DFT results

diamond cubic Si, selenium–boron defect pair (Se_Si–B_Si), charge 0, spin 1/2, about Cs symmetry, nucleus: Si with 4 Si at 2.36 to 2.37 Å, 8.09 Å from the atom with the most spin by DD-PBE0 on HSE06 geometries (remark: probably depends on the cell's size; the isotropic part lacks core polarization) => isotropic ²⁹Si hyperfine coupling a -14.0 MHz, axial ²⁹Si hyperfine coupling b (A∥ = a + 2b) -0.34 MHz
3C-CSi, boron–aluminum defect pair (B_C–Al_Si), 3C polytype, charge -1, spin 1/2, about C3v symmetry, nucleus: Si with 4 C at 1.86 to 1.90 Å, 4.89 Å from the atom with the most spin, mean of 3 alike by PBEsol on HSE06 geometries (remark: the isotropic part lacks core polarization) => isotropic ²⁹Si hyperfine coupling a -6.55 MHz, axial ²⁹Si hyperfine coupling b (A∥ = a + 2b) -1.51 MHz
hafnon (HfO4Si), nickel substitutional on hafnium (Ni_Hf), charge 0, spin 1, about C1 symmetry, nucleus: Si with 4 O at 1.61 to 1.64 Å, 3.58 Å from the atom with the most spin by DD-PBE0 on HSE06 geometries (remark: the isotropic part lacks core polarization) => isotropic ²⁹Si hyperfine coupling a -5.24 MHz, axial ²⁹Si hyperfine coupling b (A∥ = a + 2b) -0.74 MHz
zinc blende Si0.5Ge0.5, silver substitutional on silicon (Ag_Si), an ordered alloy, charge -2, spin 1/2, about C1 symmetry, nucleus: Si with 4 Ge at 2.40 Å, 6.04 Å from the atom with the most spin by PBEsol on HSE06 geometries (remark: the isotropic part lacks core polarization) => isotropic ²⁹Si hyperfine coupling a -16.2 MHz, axial ²⁹Si hyperfine coupling b (A∥ = a + 2b) -2.31 MHz